Computed values

Crystal & Space group & Case & Theory & Work function [eV] \\
\hline
CaGd2ThAs4 & P2/m & (111) surface & r2SCAN+rVV10 & 4.08 \\
(112) tetragonal YCu$_2$Si$_2$ surface & #139 & - & DFT-r2SCAN & 4.38 \\
PaAu2Sn & Fm-3m & (331) surface & DFT-PBEsol & 4.36 \\
(001) tetragonal CaZrSb surface & #129 & - & DFT-r2SCAN & 2.29 \\
(20-3) monoclinic NbMo$_6$N$_4$ surface & #12 & - & DFT-r2SCAN & 3.68 \\
(110) orthorhombic HfTaP$_2$ surface & #44 & - & DFT-r2SCAN & 4.15 \\
(031) orthorhombic Ag$_2$Hg surface & #71 & - & r2SCAN+rVV10 & 4.59 \\
(211) cubic AgCd$_3$ surface & #225 & - & DFT-r2SCAN & 4.06 \\
(102) tetragonal Tc$_4$GeSi surface & #123 & - & DFT-PBEsol & 4.78 \\
(111) orthorhombic Hf$_2$O surface & #58 & - & DFT-r2SCAN & 3.77 \\
(310) cubic InTe$_3$ surface & #229 & - & r2SCAN+rVV10 & 4.41 \\
(130) orthorhombic Mo$_2$B surface & #70 & - & DFT-r2SCAN & 4.71 \\
(104) tetragonal BaAl$_2$Ge$_2$ surface & #139 & - & DFT-PBEsol & 3.50 \\
Ir2Ga2Si & P-3m1 & (01-12) surface & DFT-PBEsol & 4.90 \\
Pt2AgCd & I4/mmm & (111) surface & DFT-r2SCAN & 4.59 \\
Mn2B2H & I41/amd & (107) surface & DFT-r2SCAN & 4.80 \\